Relaxed structures from a DFT study of Ti on C's site at the 90° Shockley partial in C (Fd-3m)

They can include metastable forms and reference structures, such as a clean host or a free molecule. Learned potentials proposed many of the starting structures, and made any amorphous part.

The defect in the dipole's cell (C575Ti, charge -1, net moment 1 μB), relaxed in r2SCAN:
576
Lattice="12.3639 -12.4029 0.0097 13.8274 12.4029 -0.0127 0 0 10.0687" pbc="T T T"
C 12.923 -10.568 0.019
C 14.335 -10.039 0.019
C 9.917 -8.51 0.011
C 14.275 -8.496 0.013
C 11.365 -7.987 0.011
C 15.698 -7.967 0.009
C 11.341 -6.435 0.009
C 15.682 -6.445 0.007
C 12.797 -5.925 0.009
C 12.816 -4.38 0.007
C 17.131 -4.433 0.003
C 18.57 -3.956 0.009
C 14.28 -3.878 0.005
C 5.4 -3.845 0.002
C 9.897 -3.838 0.004
C 18.589 -2.458 0.005
C 22.808 -2.404 0.012
C 9.959 -2.285 0.007
C 14.35 -2.334 0.003
C 20.005 -1.967 0.014
C 2.357 -1.814 0.019
C 11.476 -1.789 0.006
C 2.195 -0.247 0.037
C 11.629 -0.244 0.016
C 22.6 0.209 -0.003
C 0.707 0.265 0.022
C 4.98 0.316 0.048
C 13.116 0.258 0.003
C 13.258 1.803 0.004
C 22.372 1.789 0.005
C 4.833 1.89 0.008
C 8.999 1.928 0.018
C 14.751 2.308 0
C 23.811 2.339 0.002
C 10.432 2.376 0.006
C 10.487 3.901 0.005
C 14.821 3.855 0.001
C 11.934 4.395 0.003
C 16.307 4.36 -0.001
C 7.635 5.945 -0.003
C 11.954 5.927 0.004
C 16.32 5.921 0
C 9.075 6.441 0.012
C 13.4 6.441 0.002
C 17.788 6.449 -0.002
C 9.065 7.956 0.021
C 13.379 7.984 0.002
C 17.766 8.012 -0.003
C 10.49 8.474 0.004
C 14.818 8.506 0.001
C 14.753 10.053 0.002
C 11.841 10.553 -0.002
C 8.776 0.447 0.174
C 7.273 0.457 0.843
C 6.947 1.943 1.139
C 7.662 -3.809 1.233
C 7.673 -2.231 1.203
C 9.263 -1.738 1.249
C 18.081 -0.426 1.246
C 15.295 0.232 1.241
C 20.044 2.018 1.238
C 16.995 2.262 1.248
C 8.328 2.474 1.248
C 5.481 4.455 1.231
C 10.752 -10.58 1.274
C 12.176 -10.049 1.276
C 12.109 -8.502 1.272
C 16.424 -8.474 1.262
C 9.169 -7.986 1.269
C 13.543 -7.984 1.271
C 9.143 -6.428 1.264
C 13.522 -6.443 1.268
C 17.838 -6.445 1.254
C 19.282 -5.958 1.265
C 6.181 -5.931 1.266
C 10.608 -5.913 1.268
C 14.964 -5.934 1.266
C 19.279 -4.457 1.275
C 10.621 -4.358 1.266
C 14.982 -4.404 1.265
C 6.169 -4.343 1.258
C 12.102 -3.858 1.267
C 16.428 -3.914 1.263
C 20.701 -3.936 1.307
C 16.486 -2.388 1.26
C 20.685 -2.409 1.32
C 3.127 -2.32 1.276
C 12.17 -2.313 1.267
C 17.929 -1.923 1.265
C 22.1 -1.905 1.28
C 4.588 -1.761 1.284
C 13.658 -1.811 1.262
C 22.024 -0.402 1.251
C 13.797 -0.266 1.256
C 4.436 -0.2 1.345
C 9.516 -0.19 1.311
C 2.891 0.292 1.307
C 10.973 0.282 1.282
C 24.744 0.252 1.262
C 11.104 1.831 1.268
C 15.456 1.776 1.251
C 2.712 1.854 1.271
C 12.569 2.328 1.264
C 21.577 2.329 1.256
C 4.1 2.401 1.261
C 17.04 3.83 1.254
C 12.639 3.87 1.261
C 21.542 3.883 1.259
C 8.347 3.959 1.258
C 18.532 4.348 1.259
C 9.785 4.426 1.262
C 14.106 4.377 1.259
C 9.797 5.939 1.266
C 14.126 5.924 1.259
C 18.534 5.93 1.258
C 11.234 6.443 1.262
C 15.586 6.44 1.258
C 11.217 7.971 1.263
C 15.564 7.995 1.259
C 12.643 8.496 1.26
C 17.018 8.529 1.258
C 12.583 10.04 1.259
C 13.997 10.569 1.259
C 13.854 12.141 1.26
Ti 20.119 0.196 1.643
C 7.37 -0.158 2.317
C 6.206 2.468 2.436
C 12.927 -10.567 2.536
C 14.337 -10.036 2.537
C 9.918 -8.511 2.53
C 14.276 -8.497 2.53
C 11.366 -7.988 2.53
C 15.699 -7.973 2.526
C 6.923 -6.451 2.528
C 11.341 -6.437 2.527
C 15.682 -6.45 2.524
C 8.396 -5.912 2.521
C 12.797 -5.926 2.527
C 17.118 -5.948 2.519
C 12.816 -4.382 2.525
C 17.126 -4.441 2.524
C 8.397 -4.333 2.512
C 18.565 -3.975 2.533
C 14.278 -3.88 2.523
C 5.432 -3.815 2.522
C 9.892 -3.832 2.526
C 18.564 -2.496 2.55
C 22.817 -2.406 2.534
C 9.943 -2.275 2.53
C 14.345 -2.338 2.52
C 5.389 -2.219 2.515
C 2.349 -1.816 2.531
C 11.469 -1.786 2.531
C 15.806 -1.849 2.516
C 7.02 -1.697 2.451
C 15.942 -0.295 2.504
C 24.084 -0.278 2.531
C 2.19 -0.246 2.542
C 11.622 -0.243 2.545
C 17.422 0.146 2.476
C 22.597 0.205 2.506
C 0.714 0.265 2.529
C 13.117 0.258 2.528
C 17.684 1.713 2.513
C 13.26 1.803 2.52
C 22.368 1.788 2.518
C 4.809 1.94 2.527
C 8.967 1.877 2.516
C 14.754 2.307 2.513
C 19.294 2.263 2.539
C 23.812 2.337 2.518
C 10.417 2.353 2.523
C 10.479 3.891 2.52
C 14.823 3.855 2.515
C 6.202 3.963 2.472
C 11.931 4.388 2.519
C 16.31 4.36 2.513
C 20.771 4.372 2.525
C 7.632 4.452 2.508
C 11.952 5.923 2.519
C 16.323 5.924 2.514
C 7.636 5.952 2.518
C 9.077 6.442 2.525
C 13.398 6.438 2.517
C 17.796 6.453 2.516
C 9.069 7.953 2.539
C 13.379 7.981 2.517
C 17.777 8.029 2.514
C 10.495 8.471 2.527
C 14.816 8.504 2.516
C 14.75 10.051 2.517
C 11.849 10.551 2.521
C 8.823 0.318 2.553
C 19.268 3.837 2.551
C 19.927 -1.939 2.707
C 5.029 0.444 2.699
C 19.519 -0.555 3.279
C 6.521 0.452 3.377
C 18.082 -0.484 3.685
C 6.85 1.931 3.671
C 10.754 -10.584 3.794
C 12.177 -10.05 3.794
C 12.109 -8.504 3.79
C 16.422 -8.469 3.789
C 9.164 -8.002 3.789
C 13.543 -7.985 3.789
C 9.138 -6.437 3.783
C 13.521 -6.445 3.786
C 17.841 -6.446 3.775
C 19.283 -5.957 3.788
C 6.179 -5.932 3.784
C 10.606 -5.919 3.785
C 14.962 -5.936 3.784
C 19.287 -4.458 3.798
C 10.62 -4.363 3.783
C 14.979 -4.409 3.784
C 6.168 -4.346 3.779
C 20.725 -3.97 3.822
C 12.101 -3.861 3.783
C 16.42 -3.921 3.783
C 7.657 -3.81 3.769
C 16.46 -2.404 3.786
C 3.118 -2.329 3.783
C 12.171 -2.316 3.784
C 7.665 -2.227 3.752
C 17.875 -1.968 3.787
C 22.09 -1.904 3.79
C 4.556 -1.762 3.78
C 13.657 -1.812 3.78
C 9.224 -1.739 3.809
C 13.796 -0.265 3.781
C 21.959 -0.332 3.77
C 4.287 -0.193 3.842
C 15.28 0.234 3.766
C 24.766 0.248 3.781
C 2.842 0.286 3.81
C 10.924 0.288 3.817
C 11.094 1.831 3.786
C 15.447 1.78 3.771
C 2.708 1.857 3.789
C 12.567 2.326 3.779
C 16.977 2.275 3.762
C 21.601 2.297 3.799
C 4.1 2.416 3.788
C 8.292 2.392 3.758
C 17.032 3.837 3.771
C 8.33 3.921 3.766
C 12.638 3.869 3.777
C 21.532 3.858 3.783
C 5.483 4.45 3.752
C 9.776 4.407 3.776
C 14.106 4.376 3.774
C 18.526 4.361 3.786
C 9.792 5.927 3.78
C 14.126 5.922 3.775
C 18.53 5.935 3.779
C 11.234 6.432 3.778
C 15.585 6.438 3.774
C 11.221 7.958 3.779
C 15.562 7.991 3.773
C 12.647 8.49 3.777
C 17.014 8.524 3.772
C 12.591 10.033 3.776
C 14.005 10.567 3.777
C 13.873 12.139 3.778
C 20.716 -2.474 3.863
C 9.37 -0.194 3.857
C 20.15 1.725 3.858
C 20.491 0.151 4.077
C 6.428 -0.178 4.831
C 9.914 -8.521 5.049
C 14.277 -8.495 5.049
C 11.363 -7.991 5.049
C 15.7 -7.965 5.045
C 6.919 -6.458 5.044
C 11.339 -6.439 5.045
C 15.685 -6.441 5.042
C 8.394 -5.923 5.037
C 12.796 -5.927 5.044
C 17.126 -5.938 5.036
C 12.814 -4.382 5.043
C 17.139 -4.422 5.042
C 8.399 -4.346 5.027
C 14.277 -3.879 5.041
C 5.399 -3.844 5.037
C 9.895 -3.841 5.04
C 22.825 -2.426 5.044
C 5.34 -2.29 5.029
C 9.958 -2.287 5.042
C 14.342 -2.335 5.041
C 11.474 -1.79 5.041
C 15.805 -1.846 5.035
C 6.795 -1.723 4.963
C 15.968 -0.297 5.008
C 24.094 -0.29 5.03
C 17.496 0.169 4.972
C 22.644 0.181 5.009
C 13.112 0.258 5.037
C 17.688 1.727 5.001
C 13.256 1.804 5.037
C 22.378 1.761 5.049
C 4.834 1.89 5.042
C 14.749 2.309 5.031
C 23.815 2.329 5.046
C 6.208 2.447 4.968
C 10.432 2.376 5.039
C 19.266 3.819 5.039
C 10.487 3.9 5.037
C 14.819 3.856 5.033
C 6.198 3.951 5.001
C 7.632 4.439 5.023
C 11.935 4.393 5.036
C 16.305 4.36 5.031
C 20.758 4.354 5.037
C 7.638 5.939 5.031
C 11.955 5.925 5.037
C 16.319 5.92 5.033
C 9.081 6.428 5.044
C 13.401 6.439 5.035
C 17.788 6.449 5.034
C 13.382 7.98 5.036
C 17.765 8.013 5.032
C 10.501 8.457 5.036
C 14.82 8.504 5.035
C 14.756 10.051 5.037
C 11.855 10.54 5.034
C 12.928 -10.569 5.056
C 14.338 -10.038 5.055
C 18.589 -3.94 5.055
C 18.62 -2.416 5.066
C 2.359 -1.814 5.053
C 2.199 -0.247 5.074
C 11.627 -0.245 5.051
C 0.717 0.264 5.061
C 4.98 0.316 5.082
C 8.999 1.928 5.051
C 19.257 2.23 5.051
C 9.076 7.933 5.058
C 20.079 -1.952 5.16
C 8.776 0.446 5.207
C 20.436 -0.459 5.488
C 7.273 0.457 5.877
C 7.673 -2.231 6.237
C 21.909 -0.452 6.164
C 6.947 1.941 6.173
C 10.754 -10.587 6.31
C 12.178 -10.052 6.312
C 12.109 -8.505 6.307
C 16.424 -8.474 6.297
C 9.149 -8.024 6.304
C 13.544 -7.984 6.306
C 9.129 -6.447 6.299
C 13.523 -6.443 6.302
C 17.839 -6.448 6.288
C 19.283 -5.967 6.298
C 6.179 -5.933 6.3
C 10.601 -5.925 6.302
C 14.967 -5.93 6.3
C 19.287 -4.471 6.309
C 10.616 -4.365 6.301
C 14.985 -4.397 6.299
C 6.168 -4.343 6.292
C 20.721 -3.986 6.343
C 12.098 -3.862 6.302
C 16.435 -3.903 6.297
C 7.661 -3.81 6.267
C 16.49 -2.367 6.294
C 3.127 -2.32 6.311
C 12.165 -2.315 6.303
C 22.118 -1.955 6.308
C 17.939 -1.896 6.299
C 4.588 -1.76 6.319
C 13.652 -1.812 6.298
C 9.262 -1.739 6.284
C 13.789 -0.266 6.292
C 18.071 -0.333 6.252
C 9.515 -0.19 6.346
C 15.281 0.235 6.276
C 24.745 0.243 6.295
C 2.893 0.291 6.343
C 10.973 0.282 6.317
C 19.895 1.698 6.348
C 11.103 1.831 6.303
C 15.447 1.78 6.286
C 2.714 1.853 6.306
C 21.542 2.216 6.303
C 12.569 2.328 6.298
C 16.978 2.272 6.283
C 4.101 2.4 6.296
C 8.328 2.472 6.282
C 17.032 3.833 6.288
C 21.495 3.82 6.293
C 12.638 3.87 6.296
C 8.348 3.955 6.292
C 18.528 4.344 6.297
C 9.787 4.421 6.296
C 14.105 4.377 6.293
C 5.481 4.452 6.265
C 9.801 5.928 6.301
C 14.125 5.923 6.294
C 18.531 5.929 6.292
C 11.237 6.437 6.298
C 15.585 6.44 6.292
C 11.223 7.962 6.299
C 15.564 7.994 6.293
C 12.647 8.49 6.296
C 17.018 8.531 6.292
C 12.589 10.032 6.294
C 14.001 10.566 6.295
C 13.857 12.137 6.297
C 20.718 -2.495 6.381
C 4.436 -0.2 6.38
C 19.526 0.148 6.46
C 7.37 -0.159 7.351
C 8.395 -4.336 7.544
C 5.388 -2.218 7.549
C 15.806 -1.842 7.548
C 7.02 -1.696 7.485
C 15.936 -0.29 7.535
C 24.043 -0.292 7.531
C 17.396 0.177 7.506
C 22.517 0.194 7.503
C 22.348 1.762 7.539
C 23.803 2.323 7.547
C 6.206 2.466 7.47
C 6.202 3.96 7.506
C 7.633 4.448 7.542
C 16.306 4.362 7.549
C 16.321 5.925 7.549
C 17.794 6.459 7.547
C 17.775 8.031 7.546
C 12.927 -10.569 7.57
C 14.337 -10.037 7.571
C 9.909 -8.525 7.561
C 14.276 -8.497 7.564
C 11.361 -7.994 7.562
C 15.699 -7.973 7.559
C 6.919 -6.458 7.557
C 11.338 -6.441 7.56
C 15.683 -6.449 7.557
C 8.392 -5.919 7.553
C 12.796 -5.928 7.56
C 17.119 -5.947 7.551
C 12.815 -4.383 7.558
C 17.129 -4.439 7.554
C 18.568 -3.976 7.555
C 14.278 -3.878 7.556
C 5.431 -3.814 7.556
C 9.889 -3.834 7.559
C 18.583 -2.492 7.558
C 22.822 -2.41 7.572
C 9.941 -2.276 7.564
C 14.345 -2.336 7.553
C 19.97 -1.967 7.638
C 2.349 -1.816 7.566
C 11.467 -1.786 7.566
C 2.189 -0.247 7.577
C 11.62 -0.243 7.58
C 0.711 0.264 7.564
C 8.823 0.318 7.588
C 13.115 0.259 7.565
C 17.658 1.733 7.564
C 13.259 1.804 7.557
C 4.809 1.939 7.561
C 8.967 1.877 7.551
C 19.251 2.243 7.593
C 14.752 2.309 7.551
C 10.418 2.353 7.559
C 19.26 3.825 7.568
C 10.479 3.889 7.556
C 14.821 3.856 7.551
C 11.931 4.388 7.555
C 20.757 4.355 7.552
C 7.638 5.944 7.553
C 11.952 5.922 7.556
C 9.083 6.426 7.562
C 13.399 6.437 7.554
C 9.077 7.926 7.574
C 13.379 7.98 7.554
C 10.497 8.463 7.563
C 14.816 8.503 7.552
C 14.75 10.05 7.552
C 11.848 10.545 7.552
C 5.03 0.443 7.734
C 19.656 -0.469 7.839
C 6.52 0.452 8.412
C 18.131 -0.462 8.643
C 6.85 1.93 8.706
C 10.743 -10.585 8.821
C 12.172 -10.053 8.825
C 12.107 -8.505 8.822
C 16.422 -8.47 8.823
C 9.162 -8.002 8.817
C 13.542 -7.985 8.822
C 9.138 -6.436 8.813
C 13.521 -6.444 8.819
C 17.839 -6.449 8.807
C 19.281 -5.961 8.818
C 6.178 -5.929 8.813
C 10.606 -5.919 8.817
C 14.964 -5.935 8.816
C 19.282 -4.464 8.823
C 10.62 -4.363 8.816
C 14.982 -4.404 8.815
C 6.168 -4.345 8.81
C 20.72 -3.975 8.835
C 12.102 -3.86 8.817
C 16.426 -3.915 8.811
C 7.657 -3.81 8.802
C 20.7 -2.483 8.848
C 16.477 -2.389 8.806
C 3.117 -2.329 8.817
C 12.172 -2.315 8.818
C 7.665 -2.227 8.785
C 17.91 -1.949 8.79
C 22.075 -1.895 8.82
C 4.555 -1.762 8.814
C 13.66 -1.811 8.814
C 9.223 -1.739 8.843
C 13.799 -0.264 8.816
C 21.932 -0.319 8.789
C 15.286 0.236 8.804
C 24.731 0.249 8.802
C 2.841 0.285 8.844
C 20.127 1.738 8.834
C 11.095 1.831 8.822
C 15.447 1.782 8.812
C 2.708 1.857 8.823
C 12.567 2.326 8.815
C 16.974 2.277 8.813
C 21.587 2.298 8.811
C 4.1 2.416 8.822
C 8.292 2.392 8.793
C 17.03 3.841 8.809
C 8.33 3.92 8.802
C 12.638 3.87 8.814
C 21.529 3.859 8.807
C 5.483 4.448 8.785
C 9.776 4.406 8.814
C 14.105 4.376 8.811
C 18.522 4.375 8.805
C 9.792 5.926 8.819
C 14.125 5.923 8.811
C 18.527 5.941 8.803
C 11.233 6.434 8.816
C 15.585 6.438 8.809
C 11.218 7.962 8.817
C 15.562 7.992 8.809
C 12.644 8.493 8.813
C 17.013 8.525 8.807
C 12.585 10.038 8.812
C 14 10.569 8.811
C 13.857 12.139 8.805
C 4.287 -0.193 8.877
C 9.37 -0.194 8.892
C 20.472 0.162 8.854
C 10.924 0.289 8.852
C 6.428 -0.178 9.866
C 6.795 -1.723 9.997
C 20.025 -0.523 10.026
C 15.99 -0.297 10.037
C 17.553 0.16 10.02
C 6.207 2.448 10.002
C 19.263 3.854 10.041
C 6.197 3.952 10.035
C 6.924 -6.448 10.073
C 8.399 -5.914 10.069
C 17.12 -5.943 10.068
C 8.402 -4.342 10.06
C 5.341 -2.291 10.063
C 15.82 -1.845 10.065
C 24.072 -0.275 10.061
C 17.718 1.723 10.051
C 19.293 2.286 10.056
C 7.631 4.442 10.058
C 20.768 4.38 10.061
